compound, system, method, remark, result
bare Ni(111), "ordered monolayer of the amine C10H6F17N (R-NH2 → RNH2*, R = 1H,1H,2H,2H-perfluorodecyl), 2.75 molecules per nm², 1 per cell", rev-vdW-DF2, not checked against measurements, SAM formation energy per molecule vs the unfunctionalized surface and gas-phase precursor (negative if exothermic) -1.72 eV; area-normalized reaction energy with respect to the uncoated substrate and the vapor (negative values favorable) -4.7 eV/nm²; Φ_bare 5.36 eV
"bare tetragonal SrTiO3(001), SrO-ended", "ordered monolayer of the amine C6H7N (R-NH2 → RNH2*, R = phenyl), 4.95 molecules per nm², 3 per cell", rev-vdW-DF2, "not checked against measurements; protons moved, so the layer isn't quite the equation's product", SAM formation energy per molecule vs the unfunctionalized surface and gas-phase precursor (negative if exothermic) -0.99 eV; area-normalized reaction energy with respect to the uncoated substrate and the vapor (negative values favorable) -4.9 eV/nm²
bare Re(0001), "ordered monolayer of the amine C4H11N (R-NH2 → RNH2*, R = butyl), 5.08 molecules per nm², 1 per cell", rev-vdW-DF2, not checked against measurements, SAM formation energy per molecule vs the unfunctionalized surface and gas-phase precursor (negative if exothermic) -1.20 eV; area-normalized reaction energy with respect to the uncoated substrate and the vapor (negative values favorable) -6.1 eV/nm²; Φ_bare 5.26 eV
bare (010) facet of the β polymorph of Ga2O3, "ordered monolayer of the alcohol C4H10O (R-OH → RO* + H*, R = butyl, H* on a surface anion), grafting density 2.91 molecules/nm², 2 per simulation cell", BEEF-vdW on rev-vdW-DF2 geometries, "not checked against measurements; the uncoated surface has a lower, rebuilt form", SAM formation energy per molecule vs the unfunctionalized surface and gas-phase precursor (negative if exothermic) -1.86 eV